First-principles data

PBEsol ΔSCF on r2SCAN+rVV10 geometries predicts that a Hf atom (in C12H33HfN4; bonded to 4 N, and to 2 O of the surface) of reacted Hf(NEtMe)4 (turned into C12H33HfN4 (with H from the slab, on O)) on amorphous HfO2 surface with OH at an areal density of 6.7 nm⁻² (θ = 0.42 nm⁻²) (remark: its lab check passed, but had no case like this; one small patch, and a learned potential made the glass; its calibration, in a metal, may not carry over; other products may be lower; less sure for a transition metal in a compound) has a binding energy Eb of the hafnium 4f7/2 level with respect to the vacuum level of the surface without adsorbates (calibrated to one measured line) of 19.37 eV.
r2SCAN ΔSCF on r2SCAN+rVV10 geometries gives a Hf atom (bonded to 3 N and 5 C, and to O of the surface) of intact adsorbed HfCp(NMe2)3 on amorphous SiO2 with 4.1 F per nm² (coverage 0.69 per nm²) (remark: its lab check passed, but had no case like this; one small patch, and a learned potential made the glass; the surface is metastable, as it has a lower form; its calibration, in a metal, may not carry over; less sure for a transition metal in a compound) a binding energy Eb of the hafnium 4f7/2 level with respect to the vacuum level of the surface without adsorbates (calibrated to one measured line) of 21.64 eV.